DFT results

Q: What does PBEsol give for Cd4SeSTe2 in Pm?
A: The formation energy is -0.45 eV/atom.

Q: What does PBEsol give for sodium aluminum silicide (NaAlSi) in P4/nmm ((001) biaxial strain, ε = +0.75%)?
A: The wavenumber of the lowest-lying optical phonon at the Brillouin zone centre (negative if imaginary) is 107.2 cm⁻¹.

Q: What does GFN1-xTB (tight binding) give for Al2PAs in R3m (remark: without LO-TO splitting)?
A: The ω_max(Γ) is 393 cm⁻¹.

Task: estimate the WC result for chromium monoselenide in P6_3/mmc.
Answer: magnetic moment 0.00 μ_B/atom